Computed values

MnBe3 in P4/mmm by PBEsol+DMFT at 600 K with a fixed double counting, paramagnetic → charge gap of the paramagnetic DMFT solution 0.0 eV, ratio of the DMFT effective mass to the band mass 2.5, Sommerfeld parameter γ per f.u. in dynamical mean-field theory (DMFT) 28.6 mJ/(mol K²), DMFT instantaneous local magnetic moment 1.91 μB, local magnetic moment at long times in dynamical mean-field theory 0.9 μB